Relaxed structures from a DFT study of a neutral Sb atom on As's site in clean GaAs(111)A-2×2

They can include metastable forms and reference structures, such as a clean host or a free molecule. Learned potentials proposed many of the starting structures, and made any amorphous part.

A slab (As59Ga57H9Sb), relaxed in r2SCAN+rVV10 with the first 33 atoms held:
126
Lattice="13.834 0 0 6.917 11.9806 0 0 0 27.5" pbc="T T F"
H 11.528 0 6
H 1.153 1.997 6
H 8.07 1.997 6
H 4.611 3.994 6
H 8.07 5.99 6
H 14.987 5.99 6
H 11.528 7.987 6
H 8.07 9.984 6
H 14.987 9.984 6
As 4.611 0 7.53
As 11.528 0 7.53
As 1.153 1.997 7.53
As 8.07 1.997 7.53
As 4.611 3.994 7.53
As 11.528 3.994 7.53
As 8.07 5.99 7.53
As 14.987 5.99 7.53
As 4.611 7.987 7.53
As 11.528 7.987 7.53
As 8.07 9.984 7.53
As 14.987 9.984 7.53
Ga 0 0 8.345
Ga 6.917 0 8.345
Ga 3.458 1.997 8.345
Ga 10.375 1.997 8.345
Ga 6.917 3.994 8.345
Ga 13.834 3.994 8.345
Ga 3.459 5.99 8.345
Ga 10.376 5.99 8.345
Ga 6.917 7.987 8.345
Ga 13.834 7.987 8.345
Ga 10.376 9.984 8.345
Ga 17.293 9.984 8.345
As 0 0.001 10.773
As 6.966 0.002 10.792
As 3.435 2.04 10.792
As 10.349 1.955 10.792
As 6.917 3.994 10.775
As 13.886 3.994 10.791
As 3.435 5.947 10.792
As 10.349 6.032 10.792
As 6.966 7.986 10.792
As 13.834 7.988 10.773
As 10.349 9.939 10.791
As 17.266 10.029 10.791
Ga 2.328 0 11.569
Ga 5.754 1.979 11.577
Ga 12.67 2.017 11.569
Ga 9.243 3.993 11.578
Ga 5.754 6.008 11.577
Ga 12.67 5.971 11.569
Ga 16.162 7.987 11.569
Ga 5.753 9.964 11.569
Ga 12.669 10.004 11.569
Ga 9.222 0.002 11.7
Ga 2.308 3.993 11.7
Ga 9.222 7.985 11.7
As 2.308 0 14.024
As 5.765 1.998 14.036
As 12.68 1.999 14.024
As 9.221 3.994 14.036
As 5.765 5.989 14.035
As 12.68 5.988 14.024
As 16.142 7.988 14.024
As 5.762 9.983 14.024
As 12.679 9.986 14.024
As 9.221 0.003 14.114
As 2.309 3.994 14.114
As 9.221 7.985 14.114
Ga 4.612 0 14.864
Ga 11.541 0.001 14.858
Ga 1.147 1.985 14.858
Ga 8.063 2.008 14.881
Ga 4.624 3.994 14.881
Ga 11.528 3.994 14.864
Ga 8.063 5.98 14.881
Ga 14.981 6.002 14.858
Ga 4.612 7.987 14.864
Ga 11.541 7.986 14.858
Ga 8.063 9.995 14.858
Ga 14.98 9.973 14.858
As 11.528 0.002 17.297
As 1.155 1.996 17.297
As 8.07 1.996 17.327
As 4.611 3.994 17.326
As 11.532 3.993 17.316
As 8.07 5.991 17.326
As 14.989 5.991 17.297
As 11.528 7.984 17.297
As 18.444 7.99 17.315
As 8.068 9.982 17.298
As 14.985 9.985 17.297
As 11.527 11.977 17.316
Ga 0 0 18.098
Ga 6.918 3.993 18.137
Ga 13.834 7.987 18.098
Ga 3.451 1.997 18.172
Ga 10.379 1.989 18.173
Ga 13.851 3.993 18.158
Ga 10.379 5.997 18.173
Ga 17.284 5.989 18.173
Ga 6.922 7.993 18.173
Ga 10.368 9.969 18.158
Ga 17.285 9.997 18.158
Ga 13.839 11.973 18.173
As 13.832 0.005 20.596
As 14.157 3.997 20.641
As 13.831 7.991 20.597
As 10.211 9.706 20.641
As 17.131 10.264 20.64
As 10.291 1.737 20.662
As 3.273 2.199 20.662
Ga 12.637 2.155 20.692
Ga 12.639 5.838 20.694
As 17.104 5.79 20.662
As 10.293 6.251 20.662
Ga 16.292 8.029 20.694
As 7.184 8.05 20.663
Ga 19.486 9.873 20.694
Ga 12.566 10.101 20.692
Ga 9.375 11.941 20.694
As 14.101 11.924 20.663
Ga 5.6 1.714 20.766
Sb 6.914 3.998 20.829
Ga 9.549 3.994 20.766
Ga 5.596 6.28 20.765

A slab (As59Ga57H9Sb), relaxed in r2SCAN+rVV10 with the first 33 atoms held:
126
Lattice="13.834 0 0 6.917 11.9806 0 0 0 27.5" pbc="T T F"
H 11.528 0 6
H 1.153 1.997 6
H 8.07 1.997 6
H 4.611 3.994 6
H 8.07 5.99 6
H 14.987 5.99 6
H 11.528 7.987 6
H 8.07 9.984 6
H 14.987 9.984 6
As 4.611 0 7.53
As 11.528 0 7.53
As 1.153 1.997 7.53
As 8.07 1.997 7.53
As 4.611 3.994 7.53
As 11.528 3.994 7.53
As 8.07 5.99 7.53
As 14.987 5.99 7.53
As 4.611 7.987 7.53
As 11.528 7.987 7.53
As 8.07 9.984 7.53
As 14.987 9.984 7.53
Ga 0 0 8.345
Ga 6.917 0 8.345
Ga 3.458 1.997 8.345
Ga 10.375 1.997 8.345
Ga 6.917 3.994 8.345
Ga 13.834 3.994 8.345
Ga 3.459 5.99 8.345
Ga 10.376 5.99 8.345
Ga 6.917 7.987 8.345
Ga 13.834 7.987 8.345
Ga 10.376 9.984 8.345
Ga 17.293 9.984 8.345
As 6.968 0.001 10.792
As 13.833 0.002 10.774
As 3.434 2.04 10.791
As 10.35 1.954 10.792
As 6.918 3.994 10.774
As 13.884 3.993 10.792
As 3.433 5.947 10.791
As 10.35 6.033 10.792
As 6.967 7.988 10.791
As 13.832 7.986 10.774
As 10.35 9.941 10.791
As 17.267 10.028 10.792
Ga 2.327 0 11.57
Ga 5.754 1.978 11.571
Ga 12.669 2.017 11.574
Ga 9.246 3.993 11.574
Ga 5.754 6.009 11.569
Ga 12.669 5.968 11.574
Ga 16.161 7.988 11.569
Ga 5.753 9.965 11.571
Ga 12.671 10.003 11.569
Ga 9.223 0.001 11.703
Ga 2.306 3.993 11.7
Ga 9.223 7.987 11.7
As 2.306 0.001 14.025
As 5.764 1.996 14.027
As 12.679 1.999 14.031
As 9.225 3.994 14.031
As 5.765 5.991 14.025
As 12.677 5.984 14.031
As 16.141 7.989 14.024
As 5.762 9.983 14.027
As 12.682 9.986 14.024
As 9.223 0.003 14.119
As 2.305 3.995 14.114
As 9.223 7.988 14.114
Ga 4.61 -0.001 14.861
Ga 11.543 0 14.869
Ga 1.146 1.987 14.864
Ga 8.063 2.01 14.869
Ga 4.625 3.994 14.861
Ga 11.526 3.989 14.883
Ga 8.064 5.98 14.864
Ga 14.979 6.004 14.859
Ga 4.612 7.985 14.861
Ga 11.543 7.987 14.859
Ga 8.063 9.996 14.861
Ga 14.981 9.973 14.864
As 11.531 0.001 17.312
As 1.155 2.001 17.305
As 8.07 2 17.312
As 4.612 3.994 17.302
As 11.522 3.983 17.341
As 8.072 5.994 17.305
As 14.985 5.992 17.299
As 4.611 7.982 17.311
As 11.53 7.986 17.299
As 8.07 9.985 17.302
As 14.988 9.987 17.306
As 11.524 11.978 17.311
Ga 0.007 0.004 18.111
Ga 6.917 4.001 18.111
Ga 13.835 7.989 18.105
Ga 6.921 0.002 18.16
Ga 3.456 2.005 18.163
Ga 10.363 1.974 18.2
Ga 13.846 3.996 18.17
Ga 10.372 6.001 18.169
Ga 17.284 5.979 18.163
Ga 6.926 7.989 18.163
Ga 10.37 9.97 18.163
Ga 17.293 9.988 18.16
As 7.179 0.002 20.648
As 3.316 2.246 20.649
As 6.883 4.038 20.606
As 14.174 4.041 20.647
As 10.243 6.306 20.646
As 13.834 7.994 20.602
As 17.16 10.21 20.647
As 6.966 11.978 20.606
Ga 5.676 1.866 20.708
As 17.135 5.738 20.651
Ga 12.593 5.84 20.712
Ga 5.646 6.176 20.696
As 7.203 7.991 20.65
Ga 16.31 7.975 20.697
As 10.231 9.725 20.651
Ga 5.693 9.843 20.708
Ga 12.583 10.13 20.696
Ga 9.437 11.972 20.697
Ga 12.703 2.162 20.784
Ga 9.35 4.095 20.785
Sb 10.179 1.66 20.886

A slab (As59Ga57H9Sb), relaxed in r2SCAN+rVV10 with the first 33 atoms held:
126
Lattice="13.834 0 0 6.917 11.9806 0 0 0 27.5" pbc="T T F"
H 11.528 0 6
H 1.153 1.997 6
H 8.07 1.997 6
H 4.611 3.994 6
H 8.07 5.99 6
H 14.987 5.99 6
H 11.528 7.987 6
H 8.07 9.984 6
H 14.987 9.984 6
As 4.611 0 7.53
As 11.528 0 7.53
As 1.153 1.997 7.53
As 8.07 1.997 7.53
As 4.611 3.994 7.53
As 11.528 3.994 7.53
As 8.07 5.99 7.53
As 14.987 5.99 7.53
As 4.611 7.987 7.53
As 11.528 7.987 7.53
As 8.07 9.984 7.53
As 14.987 9.984 7.53
Ga 0 0 8.345
Ga 6.917 0 8.345
Ga 3.458 1.997 8.345
Ga 10.375 1.997 8.345
Ga 6.917 3.994 8.345
Ga 13.834 3.994 8.345
Ga 3.459 5.99 8.345
Ga 10.376 5.99 8.345
Ga 6.917 7.987 8.345
Ga 13.834 7.987 8.345
Ga 10.376 9.984 8.345
Ga 17.293 9.984 8.345
As -0.001 0 10.776
As 6.967 0.001 10.792
As 3.423 2.041 10.786
As 10.35 1.954 10.792
As 6.917 3.994 10.774
As 13.884 3.995 10.795
As 3.433 5.947 10.794
As 10.355 6.044 10.786
As 6.968 7.987 10.794
As 13.834 7.988 10.776
As 10.349 9.941 10.794
As 17.272 10.019 10.786
Ga 2.327 0 11.576
Ga 5.739 1.978 11.558
Ga 12.67 2.016 11.575
Ga 9.252 4.006 11.558
Ga 5.753 6.009 11.575
Ga 12.671 5.972 11.576
Ga 16.161 7.986 11.576
Ga 5.754 9.965 11.576
Ga 12.67 10.003 11.574
Ga 2.305 3.995 11.706
Ga 9.222 7.988 11.706
Ga 16.146 11.969 11.687
As 2.31 0.001 14.034
As 5.742 1.996 14.008
As 12.685 1.998 14.033
As 9.235 4.012 14.008
As 5.761 5.995 14.034
As 12.678 5.987 14.034
As 16.139 7.991 14.034
As 12.678 9.982 14.033
As 19.595 9.986 14.034
As 2.309 3.994 14.123
As 9.22 7.985 14.123
As 16.148 11.966 14.097
Ga 8.061 2.011 14.751
Ga 11.543 0.006 14.877
Ga 1.151 1.986 14.876
Ga 4.629 3.999 14.88
Ga 11.532 3.988 14.878
Ga 8.056 5.977 14.88
Ga 14.98 6.003 14.868
Ga 11.539 7.984 14.876
Ga 18.443 7.991 14.875
Ga 8.062 9.996 14.867
Ga 14.974 9.974 14.877
Ga 11.532 11.975 14.878
As 1.16 1.998 17.318
Sb 8.071 1.995 17.337
As 4.583 4.015 17.328
As 11.561 4.007 17.336
As 8.065 6.025 17.328
As 14.988 5.991 17.307
As 11.524 7.982 17.318
As 18.442 7.994 17.326
As 8.069 9.983 17.307
As 14.983 9.951 17.325
As 11.501 11.959 17.336
As 18.476 11.968 17.325
Ga 13.827 7.964 18.122
Ga 6.941 11.975 18.121
Ga 3.458 2.004 18.186
Ga 13.869 4.002 18.18
Ga 6.854 4.103 18.2
Ga 10.37 5.995 18.186
Ga 17.27 6.002 18.18
Ga 6.918 8.012 18.18
Ga 10.351 9.958 18.18
Ga 17.286 9.995 18.187
Ga 10.5 1.988 18.252
Ga 13.78 11.868 18.252
As 0.003 0.007 20.618
As 13.827 7.988 20.619
Ga 5.676 1.843 20.745
As 10.263 1.754 20.732
As 3.316 2.241 20.67
As 6.904 4.015 20.697
Ga 9.399 3.993 20.744
As 14.138 4.007 20.667
Ga 12.595 5.833 20.723
As 17.14 5.75 20.666
As 10.235 6.236 20.669
As 7.201 7.999 20.667
Ga 16.31 7.993 20.723
As 10.212 9.727 20.667
Ga 19.508 9.839 20.723
As 17.146 10.237 20.671
Ga 9.402 11.977 20.723
As 14.1 11.956 20.733
Ga 12.615 2.164 20.759
Ga 5.663 6.164 20.751
Ga 12.569 10.124 20.759

A slab (As59Ga57H9Sb), relaxed in r2SCAN+rVV10 with the first 33 atoms held:
126
Lattice="13.834 0 0 6.917 11.9806 0 0 0 27.5" pbc="T T F"
H 11.528 0 6
H 1.153 1.997 6
H 8.07 1.997 6
H 4.611 3.994 6
H 8.07 5.99 6
H 14.987 5.99 6
H 11.528 7.987 6
H 8.07 9.984 6
H 14.987 9.984 6
As 4.611 0 7.53
As 11.528 0 7.53
As 1.153 1.997 7.53
As 8.07 1.997 7.53
As 4.611 3.994 7.53
As 11.528 3.994 7.53
As 8.07 5.99 7.53
As 14.987 5.99 7.53
As 4.611 7.987 7.53
As 11.528 7.987 7.53
As 8.07 9.984 7.53
As 14.987 9.984 7.53
Ga 0 0 8.345
Ga 6.917 0 8.345
Ga 3.458 1.997 8.345
Ga 10.375 1.997 8.345
Ga 6.917 3.994 8.345
Ga 13.834 3.994 8.345
Ga 3.459 5.99 8.345
Ga 10.376 5.99 8.345
Ga 6.917 7.987 8.345
Ga 13.834 7.987 8.345
Ga 10.376 9.984 8.345
Ga 17.293 9.984 8.345
As 6.967 0 10.794
As 3.433 2.04 10.794
As 10.35 1.953 10.792
As 6.908 3.994 10.768
As 13.884 3.994 10.792
As 3.433 5.947 10.794
As 10.35 6.034 10.792
As 6.967 7.988 10.794
As 13.838 7.995 10.769
As 10.35 9.941 10.794
As 17.268 10.027 10.794
As 6.921 11.974 10.769
Ga 2.328 0 11.577
Ga 5.753 1.977 11.576
Ga 12.677 2.005 11.558
Ga 9.232 3.993 11.559
Ga 5.753 6.01 11.576
Ga 12.677 5.983 11.558
Ga 16.162 7.986 11.577
Ga 5.753 9.965 11.577
Ga 12.669 10.003 11.576
Ga 9.223 0 11.704
Ga 2.305 3.993 11.704
Ga 9.223 7.987 11.704
As 2.304 0.004 14.035
As 5.768 1.996 14.034
As 12.69 1.982 14.008
As 9.205 3.994 14.008
As 5.768 5.991 14.034
As 12.69 6.006 14.008
As 16.138 7.983 14.035
As 12.678 9.981 14.034
As 19.595 9.987 14.035
As 2.31 3.994 14.121
As 9.22 7.991 14.121
As 16.137 11.977 14.121
Ga 11.529 3.993 14.756
Ga 4.612 0 14.865
Ga 11.535 0.003 14.88
Ga 8.069 2.004 14.88
Ga 14.981 1.992 14.88
Ga 4.63 3.993 14.875
Ga 8.069 5.983 14.88
Ga 14.981 5.995 14.88
Ga 4.612 7.987 14.865
Ga 11.535 7.984 14.88
Ga 8.061 10 14.875
Ga 14.978 9.968 14.875
As 4.612 0 17.314
As 1.183 1.986 17.328
As 8.047 1.976 17.328
As 4.619 3.993 17.316
As 8.046 6.011 17.328
As 15.017 6 17.328
As 4.612 7.986 17.314
As 11.523 8.018 17.328
As 8.066 9.99 17.317
As 14.984 9.977 17.316
As 18.439 11.949 17.328
Sb 11.529 3.993 17.351
Ga 13.832 0.003 18.129
Ga 6.922 3.993 18.129
Ga 13.832 7.983 18.129
Ga 3.479 1.996 18.175
Ga 3.478 5.99 18.176
Ga 6.907 8.004 18.176
Ga 10.366 10.001 18.176
Ga 17.283 9.965 18.175
Ga 13.825 11.963 18.176
Ga 10.307 1.876 18.266
Ga 13.973 3.993 18.266
Ga 10.307 6.109 18.266
As 13.83 0.007 20.626
As 6.917 3.998 20.626
As 13.83 7.989 20.626
Ga 2.481 0.003 20.72
As 7.201 -0.001 20.661
Ga 5.678 1.844 20.719
As 3.319 2.245 20.66
As 3.317 5.743 20.66
Ga 5.675 6.149 20.719
As 7.202 7.994 20.661
Ga 16.315 7.985 20.72
As 10.227 9.741 20.661
Ga 19.508 9.834 20.719
Ga 12.588 10.139 20.718
As 17.147 10.228 20.66
As 10.221 1.737 20.759
Ga 12.587 2.159 20.751
Ga 9.402 3.994 20.753
As 14.136 3.997 20.759
Ga 12.59 5.834 20.753
As 10.224 6.252 20.758

A slab (As59Ga57H9Sb), relaxed in r2SCAN+rVV10 with the first 33 atoms held:
126
Lattice="13.834 0 0 6.917 11.9806 0 0 0 27.5" pbc="T T F"
H 11.528 0 6
H 1.153 1.997 6
H 8.07 1.997 6
H 4.611 3.994 6
H 8.07 5.99 6
H 14.987 5.99 6
H 11.528 7.987 6
H 8.07 9.984 6
H 14.987 9.984 6
As 4.611 0 7.53
As 11.528 0 7.53
As 1.153 1.997 7.53
As 8.07 1.997 7.53
As 4.611 3.994 7.53
As 11.528 3.994 7.53
As 8.07 5.99 7.53
As 14.987 5.99 7.53
As 4.611 7.987 7.53
As 11.528 7.987 7.53
As 8.07 9.984 7.53
As 14.987 9.984 7.53
Ga 0 0 8.345
Ga 6.917 0 8.345
Ga 3.458 1.997 8.345
Ga 10.375 1.997 8.345
Ga 6.917 3.994 8.345
Ga 13.834 3.994 8.345
Ga 3.459 5.99 8.345
Ga 10.376 5.99 8.345
Ga 6.917 7.987 8.345
Ga 13.834 7.987 8.345
Ga 10.376 9.984 8.345
Ga 17.293 9.984 8.345
As 0.002 0.001 10.778
As 10.361 1.936 10.78
As 3.435 2.04 10.796
As 6.903 3.994 10.763
As 13.889 3.994 10.796
As 3.435 5.948 10.796
As 10.362 6.051 10.779
As 6.966 7.991 10.796
As 13.836 7.987 10.778
As 10.35 9.94 10.796
As 17.267 10.028 10.796
As 13.883 11.977 10.796
Ga 9.249 3.993 11.466
Ga 2.329 0 11.58
Ga 5.755 1.971 11.582
Ga 12.677 2.019 11.581
Ga 5.754 6.016 11.581
Ga 12.678 5.969 11.582
Ga 16.163 7.987 11.58
Ga 12.669 9.999 11.581
Ga 19.586 9.969 11.581
Ga 2.311 3.993 11.71
Ga 9.218 7.989 11.711
Ga 16.135 11.978 11.711
As 2.308 0.001 14.04
As 5.732 1.974 14.043
As 12.715 1.982 14.043
As 5.732 6.013 14.043
As 12.715 6.005 14.043
As 16.142 7.987 14.04
As 12.678 9.979 14.04
As 19.595 9.989 14.04
As 2.312 3.994 14.128
Sb 9.225 3.994 14.055
As 9.22 8.025 14.13
As 16.137 11.943 14.13
Ga 11.541 0.003 14.886
Ga 7.998 1.898 14.932
Ga 1.17 1.981 14.886
Ga 4.628 3.993 14.886
Ga 11.658 3.993 14.932
Ga 15.003 6.006 14.886
Ga 7.998 6.09 14.932
Ga 11.541 7.984 14.886
Ga 18.431 8.005 14.885
Ga 14.973 9.95 14.885
Ga 8.056 10.018 14.885
Ga 11.514 11.962 14.885
As 1.158 1.999 17.331
As 4.61 3.993 17.327
As 14.992 5.988 17.331
As 4.615 7.992 17.34
As 11.53 7.989 17.327
As 8.067 9.986 17.33
As 14.984 9.981 17.33
As 11.532 11.975 17.34
As 18.446 11.979 17.327
As 8.058 1.973 17.362
As 11.56 3.993 17.371
As 8.058 6.013 17.362
Ga 0.002 0.003 18.134
Ga 6.914 3.993 18.132
Ga 13.836 7.983 18.135
Ga 3.459 1.999 18.19
Ga 10.376 1.985 18.19
Ga 13.867 3.993 18.228
Ga 3.458 5.987 18.19
Ga 10.376 6 18.19
Ga 6.921 8.004 18.225
Ga 10.368 9.975 18.191
Ga 17.285 9.99 18.191
Ga 13.838 11.963 18.225
As 13.829 0.007 20.633
As 6.912 3.998 20.633
As 13.829 7.988 20.633
Ga 2.479 -0.001 20.732
Ga 5.674 1.842 20.74
As 10.232 1.752 20.678
As 3.315 2.243 20.675
Ga 12.592 2.159 20.739
Ga 9.397 3.994 20.732
As 14.131 3.996 20.715
As 17.146 5.745 20.676
Ga 12.595 5.833 20.741
Ga 5.671 6.151 20.74
As 10.235 6.237 20.677
As 7.194 8.002 20.71
Ga 16.313 7.989 20.733
As 10.22 9.733 20.677
Ga 19.499 9.84 20.746
Ga 12.58 10.133 20.745
As 17.14 10.236 20.675
As 14.11 11.971 20.71

A slab (As59Ga57H9Sb), relaxed in r2SCAN+rVV10 with the first 33 atoms held:
126
Lattice="13.834 0 0 6.917 11.9806 0 0 0 27.5" pbc="T T F"
H 11.528 0 6
H 1.153 1.997 6
H 8.07 1.997 6
H 4.611 3.994 6
H 8.07 5.99 6
H 14.987 5.99 6
H 11.528 7.987 6
H 8.07 9.984 6
H 14.987 9.984 6
As 4.611 0 7.53
As 11.528 0 7.53
As 1.153 1.997 7.53
As 8.07 1.997 7.53
As 4.611 3.994 7.53
As 11.528 3.994 7.53
As 8.07 5.99 7.53
As 14.987 5.99 7.53
As 4.611 7.987 7.53
As 11.528 7.987 7.53
As 8.07 9.984 7.53
As 14.987 9.984 7.53
Ga 0 0 8.345
Ga 6.917 0 8.345
Ga 3.458 1.997 8.345
Ga 10.375 1.997 8.345
Ga 6.917 3.994 8.345
Ga 13.834 3.994 8.345
Ga 3.459 5.99 8.345
Ga 10.376 5.99 8.345
Ga 6.917 7.987 8.345
Ga 13.834 7.987 8.345
Ga 10.376 9.984 8.345
Ga 17.293 9.984 8.345
As 0.004 0.001 10.777
As 6.948 0.001 10.781
As 3.433 2.042 10.796
As 10.359 1.97 10.781
As 6.915 3.998 10.777
As 13.885 3.994 10.796
As 3.432 5.946 10.796
As 10.349 6.035 10.796
As 6.968 7.988 10.796
As 13.831 7.984 10.777
As 10.35 9.939 10.796
As 17.277 10.011 10.781
Ga 2.332 0 11.582
Ga 9.223 0 11.605
Ga 5.752 1.985 11.582
Ga 12.677 2.013 11.582
Ga 9.239 3.998 11.582
Ga 5.751 6.013 11.581
Ga 12.668 5.968 11.582
Ga 16.155 7.982 11.582
Ga 5.76 9.968 11.582
Ga 12.669 9.996 11.582
Ga 2.306 3.993 11.711
Ga 9.223 7.987 11.711
As 2.313 0 14.041
As 5.731 2.018 14.043
As 12.715 2.015 14.043
As 9.221 4.033 14.043
As 5.76 5.997 14.04
As 12.677 5.984 14.041
As 16.138 7.949 14.043
As 5.798 9.966 14.043
As 12.649 9.963 14.043
As 2.305 3.994 14.129
As 9.223 7.988 14.129
Sb 9.222 0 14.156
Ga 4.615 0 14.886
Ga 11.674 0 14.93
Ga 1.169 1.989 14.887
Ga 7.997 2.123 14.93
Ga 4.61 4.012 14.887
Ga 11.527 3.991 14.886
Ga 8.055 6.001 14.887
Ga 14.972 5.98 14.887
Ga 11.527 7.969 14.887
Ga 18.444 7.989 14.886
Ga 14.914 9.858 14.93
Ga 8.086 9.992 14.887
As 4.61 0 17.338
As 1.157 1.994 17.332
As 4.612 3.998 17.332
As 11.529 3.995 17.337
As 8.066 5.993 17.332
As 14.983 5.988 17.332
As 4.613 7.985 17.337
As 11.529 7.982 17.332
As 8.074 9.986 17.332
As 11.557 0 17.361
As 8.056 2.021 17.361
As 14.973 9.959 17.361
Ga 0.02 0 18.17
Ga 6.923 0 18.189
Ga 3.457 2.007 18.192
Ga 10.373 1.992 18.189
Ga 6.907 4.011 18.17
Ga 13.845 3.989 18.193
Ga 10.367 5.997 18.192
Ga 17.284 5.983 18.193
Ga 6.928 7.99 18.193
Ga 13.824 7.969 18.171
Ga 10.374 9.972 18.193
Ga 17.291 9.987 18.189
As 0.008 0.004 20.668
Ga 2.49 0.001 20.744
As 7.203 0.003 20.677
Ga 5.677 1.847 20.736
As 10.229 1.75 20.677
As 3.318 2.246 20.679
Ga 12.591 2.152 20.735
As 6.909 4.007 20.668
Ga 9.396 3.994 20.737
As 14.121 3.994 20.68
As 17.144 5.745 20.679
Ga 12.588 5.83 20.744
Ga 5.669 6.156 20.743
As 10.23 6.237 20.679
As 7.203 7.993 20.68
As 13.827 7.982 20.668
Ga 16.314 7.988 20.737
As 10.232 9.736 20.68
Ga 5.677 9.834 20.736
Ga 12.591 10.139 20.735
As 17.149 10.232 20.676
